Computed values

## CuGaSTe in #9
HSE06 results
B_0: 63 GPa

## Cs2AgRhCl6 in #225
PET-OMAD-S (machine-learned potential) results
B_0: 36 GPa

## Hg6SSe2Te3 in #25
Stillinger-Weber (force field) results
B_0: 48 GPa

## MgGa2SnN4 in #25
SevenNet-l3i5 (machine-learned potential) results
B_0: 141 GPa

## SrFe2Ga5 in Immm
PBEsol results
B_0: 70 GPa

## Mg3TaAu4 in #123, on the lattice of Mg3HfAu4
PBEsol results
B_0: 94 GPa

## RuCo4Al5 in #123
PBEsol results
B_0: 197 GPa

## SrRh2Se6 in #162
r2SCAN results
B_0: 75 GPa

## Ta6WMo in #139
PBEsol results
B_0: 228 GPa

## Hg3Zn3Se5Te in #156
r2SCAN results
B_0: 53 GPa

## BaZrP2 in #166
PET-MAD-S 1.6 (machine-learned potential) results
B_0: 73 GPa

## C4F4S3 in #2
rVV10 results
B_0: 12 GPa

## Pd2AuAgSn4 in #164, on the lattice of Pd2AuCuSn4
MACE-MPA-0 (machine-learned potential) results
B_0: 104 GPa

## BeMg3S4 in #121, on the lattice of BeCd3S4
PBEsol results
B_0: 51 GPa

## Os3Pd4 in #12
PBEsol results
B_0: 282 GPa

## NiAl2S4 in C2/m
PBEsol results
B_0: 91 GPa

## Sc2Bi4O9 in #12
MACE-MPA-0 (machine-learned potential) results
B_0: 64 GPa

## WMnFeGa in #216
r2SCAN results
B_0: 270 GPa

## Nb5Ir in #12
PBEsol results
B_0: 217 GPa

## ScAgZnAl in #216
HSE12 results
B_0: 94 GPa

## Fe2Co7Ni3 in #8
SevenNet-0 (machine-learned potential) results
B_0: 162 GPa

## Ag12Sn2BiP in I4/mmm
MACE-MPA-0 (machine-learned potential) results
B_0: 71 GPa

## Sc2GeTe4 in #227
r2SCAN results
B_0: 43 GPa

## β-MoNi4
SevenNet-0 (machine-learned potential) results
B_0: 216 GPa